{"formula": "trigonal Cd4HgZn3Se8 (cadmium mercury zinc selenide)", "sg": "P3m1, #156", "case": "neutral Cd monovacancy (V_{Cd}) (site 4 of 4), 48 atoms per supercell", "xc": "r2SCAN", "computed widest gap near the Fermi level [eV]": 0.782, "computed gap between filled and empty levels [eV]": 0.000}
{"formula": "tetragonal intermetallic CoNi2Ga3", "sg": "P4/mmm, #123", "case": "(110) surface, t_film = 8.0 Å", "xc": "r2SCAN", "surface energy [J/m²]": 1.38}